First-principles data

At the r²SCAN level, the (10-11) surface of ZnGeAsP [R3m] (terminated by half a layer of Ge over As) shows a work function of 4.46 eV.

At the HSE06 level, the Li interstitial in antifluorite dimagnesium carbide shows a (0/+) charge transition level above the VBM of 1.38 eV and a (0/+) charge transition level below the CBM of 0.02 eV.

According to r²SCAN, the (010) surface of Sr2Bi2O2Se3 [C2/m] (terminated by Se (out of Sr2Bi2O2Se3) over Sr2Bi2O2Se2 (out of Sr2Bi2O2Se3) and Sr2Bi2O2Se3) has an offset of the empty surface band minimum below the bulk CBM of 0.12 eV and a mean in-plane tensile surface stress of 0.0 N/m.

According to r²SCAN, a defect pair of La incorporated on the Al sublattice and the Cu interstitial in corundum (alumina) (remark: the host may rearrange around La_Al–Cu_i(-1)) has a metastable (−/0) charge transition level above the VBM of 5.91 eV.

At the r²SCAN level, the (100) surface of Sr4ZnIn3 [P4/mmm] (terminated by half a layer of Sr over ZnIn3) shows a work function of 2.61 eV.

At the r²SCAN with HSE06 band edges level, a N-on-B antisite defect in boron nitride [F-43m] shows a number of unpaired electrons in the +2 charge state of 0.00, a number of unpaired electrons in the +1 charge state of 1, a number of unpaired electrons in the 0 charge state of 0.00, a number of unpaired electrons in the -1 charge state of 1 and a number of unpaired electrons in the -2 charge state of 0.00.

According to r²SCAN, interstitial F next to interstitial F in zinc-blende SiGe [F-43m] (an ordered alloy) (remark: F_i–F_i(0) can rearrange into a lower defect; F_i(+1) can rearrange into a lower defect; F_i can rearrange into a lower defect) has an E_bind for F_i′ + F_i^{•} ⇌ (F_i–F_i)^{×} (isolated defects minus complex) of 1.19 eV.

According to r²SCAN, a defect pair of N incorporated on the O sublattice and Y incorporated on the Ti sublattice in anatase titanium dioxide (remark: N_O–Y_Ti(+6) may not be converged; the host may rearrange around N_O–Y_Ti(+6)) has a metastable (5+/6+) charge transition level above the VBM of 0.93 eV.

At the r²SCAN level, a neutral O vacancy in Cu3Nb2O8 [P-1] (site 2i at 0.36 0.74 0.37, O-rich) shows a defect formation energy (no ionic relaxation) of 4.56 eV and a Δμ_tot of 2 μ_B.

At the r²SCAN level, the (101) surface of Ca3AlP3 [Pnma] (terminated by Ca (out of CaP) over P (out of CaP) and Ca) shows a height of occupied surface states above the valence-band maximum (VBM) of 0.27 eV and a mean in-plane tensile surface stress of -0.2 N/m.

At the r²SCAN with HSE06 band edges level, N incorporated on the S sublattice in Ag2BeSiS4 [I-4] (remark: further charges may be stable) shows a number of unpaired electrons in the 0 charge state of 1 and a number of unpaired electrons in the -1 charge state of 0.00.

According to r²SCAN+rVV10, the (110) surface of Cd2Sn2Sb3As [C2] (terminated by Sb over Sn and Sb) has a work function of 4.86 eV.

According to r²SCAN with HSE06 band edges, interstitial Pt in wurtzite AlN [P63mc] (remark: further charges may be stable) has a number of unpaired electrons in the +4 charge state of 0.00, a number of unpaired electrons in the +3 charge state of 1, a number of unpaired electrons in the +2 charge state of 0.00, a number of unpaired electrons in the +1 charge state of 1, a number of unpaired electrons in the 0 charge state of 0.00 and a number of unpaired electrons in the -1 charge state of 1.

At the r²SCAN+U level, the (10-14) surface of barium manganese carbonate [R-3] (terminated by O over O and O, from the bulk band edges) shows an electron affinity of 1.15 eV.

At the r²SCAN+rVV10 level, the (001) surface of MgHgSn2As4 [I-4] (terminated by half a layer of As over HgSn, from the bulk band edges) shows an IP of 5.06 eV.

According to r²SCAN with HSE06 band edges, a H vacancy in beta-strontium imide (remark: further charges may be stable) has a number of unpaired electrons in the 0 charge state of 1 and a number of unpaired electrons in the -1 charge state of 0.00.

According to r²SCAN+U, the (10-10) surface of Zn2Ni3O8 [P6_3mc] (terminated by half a layer of O over O) has a work function of 6.76 eV.

According to r²SCAN, the (011) surface of barium orthotitanate [P2_1/c] (terminated by O over O and Ba) has a height of occupied surface states above the valence-band maximum (VBM) of 0.46 eV, an offset of the empty surface band minimum below the bulk CBM of 1.07 eV and a mean in-plane tensile surface stress of 0.1 N/m.

According to r²SCAN+rVV10, Pu2Ti2O5Te2 [I4/mmm] has a monolayer strain on release from the crystal of -0.4 %, an interlayer spacing in the crystal of 12.78 Å and a shortest interlayer contact of 3.83 Å.

According to r²SCAN+U, the (10-1) surface of YCo3O6 [C2/m] (terminated by 3 O over YCo3) has a Δz of surface O (positive away from the slab center) of -0.01 Å.

At the r²SCAN+rVV10 level, YSBr [Pmmn] shows an interlayer spacing in the crystal of 8.01 Å and a shortest interlayer contact of 3.84 Å.

At the r²SCAN level, the (11-20) surface of LiBeSb [P6_3mc] (terminated by LiBeSb over LiBeSb) shows an E_surf of 0.69 J/m².

At the r²SCAN level, the (110) surface of BeGeN2 [Pna21] (ending in GeN over GeN and BeN) shows a height of occupied surface states above the valence-band maximum (VBM) of 0.55 eV, an offset of the empty surface band minimum below the bulk CBM of 2.51 eV and a mean in-plane tensile surface stress of 1.5 N/m.

According to r²SCAN with HSE06 band edges, N on O's site in Ba3(AsO4)2 [R-3m] (site 18h at 0.16 0.84 0.57) has a (0/+) charge transition level above the VBM of 1.39 eV, a (0/+) charge transition level below the CBM of 4.89 eV, a (−/0) charge transition level above the VBM of 2.82 eV and a (−/0) charge transition level below the CBM of 3.46 eV.